Computed values

## orthorhombic PtNiSi<sub>2</sub> in Pmn2<sub>1</sub>, -1.2% axial strain in the [100] direction
DFT-PBEsol results
V/N: 13 Å^3/atom

## PI3 in R-3
PET-OMat-S+D3(BJ) (machine-learned potential) results
V/N: 37 Å^3/atom

## rhombohedral Fe<sub>4</sub>GeSi<sub>3</sub> in R3, ε<sub>biax</sub> = +3% in the (0001) plane
MACE-MPA-0 (machine-learned potential) results
V/N: 12 Å^3/atom

## trigonal Cd<sub>2</sub>SeTe in P3m1, ε<sub>biax</sub> = +0.75% in the (0001) plane
DFT-PBE results
V/N: 33 Å^3/atom